{"compound": "Ba6MgLi", "space_group": "I4/mmm", "method": "PET-OMat-S (machine-learned potential)", "elastic constant C44 [GPa]": 8.57, "Poisson's ratio (Hill average)": 0.225, "longitudinal speed of sound in a polycrystal [km/s]": 2.297, "transverse speed of sound in a polycrystal [km/s]": 1.368, "elastic Debye temperature [K]": 119.8}
{"compound": "Pt2CuAl4", "space_group": "I4/mmm", "method": "GGA-PBEsol", "elastic constant C44 [GPa]": 54.16, "Poisson's ratio (Hill average)": 0.297, "longitudinal speed of sound in a polycrystal [km/s]": 4.842, "transverse speed of sound in a polycrystal [km/s]": 2.604, "elastic Debye temperature [K]": 351.9}
{"compound": "Ni5Al4Ge", "space_group": "P4/mmm", "method": "MACE-MPA-0 (machine-learned potential)", "elastic constant C44 [GPa]": 80.70, "Poisson's ratio (Hill average)": 0.356, "longitudinal speed of sound in a polycrystal [km/s]": 5.949, "transverse speed of sound in a polycrystal [km/s]": 2.816, "elastic Debye temperature [K]": 410.7}
{"compound": "Y2Co5As2", "space_group": "P4/mmm", "method": "PET-OMat-S (machine-learned potential)", "elastic constant C44 [GPa]": 65.27, "Poisson's ratio (Hill average)": 0.282, "longitudinal speed of sound in a polycrystal [km/s]": 5.163, "transverse speed of sound in a polycrystal [km/s]": 2.845, "elastic Debye temperature [K]": 380.5}